{"formula": "α-Ti", "case": "Cr-vacancy complex (CrTi–VTi), ground-state configuration along the migration path", "xc": "GGA-PBEsol", "remark": "a rival form or path lies close; this method missed its lab check", "relaxation volume [Å^3]": -13.5}
{"formula": "w-AlN", "case": "Ge-S pair (GeAl–SN), lowest formation energy configuration for each q", "xc": "r2SCAN meta-GGA", "remark": "not checked against measurements", "relaxation volume at charge -1, Fermi level at the top of the valence band [Å^3]": 22.1, "relaxation volume in charge state -1 with the Fermi level at the conduction band minimum [Å^3]": 15.3, "linear strain dependence of the formation energy under in-plane biaxial tension on (001), defect charge -1, Fermi level pinned at the valence band edge [meV/%]": -445, "lowest slope of formation energy vs. tensile strain among defect orientations, uniaxial stress along [100], charge -1, Fermi level at the valence band maximum [meV/%]": -171, "maximum strain derivative of the defect formation energy over orientations, uniaxial tension along [100], charge state -1, Fermi level at the VBM [meV/%]": -134}
{"formula": "diamond cubic Si", "sg": "Fd-3m", "case": "Au-Na pair (Au(Si)–Na(i)), lowest formation energy configuration for each q", "xc": "r2SCAN meta-GGA", "remark": "the spin is unsure", "relaxation volume of the defect with charge 0 [Å^3]": 16.3, "min. slope of formation energy vs. (001) biaxial tensile strain across orientational variants of the defect, charge 0 [meV/%]": -283, "biaxial strain coefficient of the defect formation energy ((001) plane, tensile positive), highest value over all orientations, charge state 0 [meV/%]": -46, "dE_f/dε for uniaxial stress ∥ [110] (ε > 0 in tension, q = 0, min. over orientations) [meV/%]": -137, "dE_f/dε for uniaxial stress ∥ [110] (ε > 0 in tension, q = 0, max. over orientations) [meV/%]": -22}
{"formula": "4H-SiC", "case": "C-Ti pair (CSi–TiSi), lowest formation energy configuration for each q", "xc": "DD-r²SCAN", "remark": "not checked against measurements", "relaxation volume of the defect with charge 0 [Å^3]": -4.8, "rate of change of formation energy with (001) in-plane biaxial tensile strain at charge 0 [meV/%]": 77, "dE_f/dε for uniaxial stress ∥ [100] (ε > 0 in tension, q = 0, min. over orientations) [meV/%]": 1, "dE_f/dε for uniaxial stress ∥ [100] (ε > 0 in tension, q = 0, max. over orientations) [meV/%]": 48}
{"formula": "zinc-blende GaP", "sg": "F-43m", "case": "Ag incorporated on the Ga sublattice (AgGa), lowest formation energy configuration for each q", "xc": "DD-r²SCAN", "remark": "not checked against measurements", "relaxation volume at charge -2, Fermi level at the top of the valence band [Å^3]": 5.3, "relaxation volume in charge state -2 with the Fermi level at the conduction band minimum [Å^3]": 11.0, "linear strain dependence of the formation energy under in-plane biaxial tension on (001), defect charge -2, Fermi level pinned at the valence band edge [meV/%]": -34, "rate of change of formation energy with axial tensile strain, stress applied along [110] only, charge -2, electron chemical potential at the valence band maximum [meV/%]": -17}
{"formula": "Fe", "sg": "Im-3m", "case": "Cl(i) migration, ferromagnetic phase, highest saddle-point configuration of the 3D diffusion pathway, 6 Fe in the first shell of Cl", "xc": "RPBE", "remark": "rough, from a coarse k-mesh", "relaxation volume [Å^3]": 25.1}
{"formula": "rhombohedral AlLaO3", "case": "Be interstitial (Be(i)), ground-state configuration along the migration path", "xc": "GGA-PBEsol", "remark": "rough, as the host's stress is far from linear; a rival form or path lies close; not checked against measurements", "relaxation volume at charge +2, Fermi level at the top of the valence band [Å^3]": 11.4, "relaxation volume in charge state +2 with the Fermi level at the conduction band minimum [Å^3]": 9.1}
{"formula": "monoclinic HfO2", "sg": "P2_1/c", "case": "Ca-N pair (CaHf–NO), lowest formation energy configuration for each q", "xc": "HSE06 hybrid DFT", "remark": "not checked against measurements", "relaxation volume at charge +1, Fermi level at the top of the valence band [Å^3]": 10.3, "relaxation volume in charge state +1 with the Fermi level at the conduction band minimum [Å^3]": 10.3}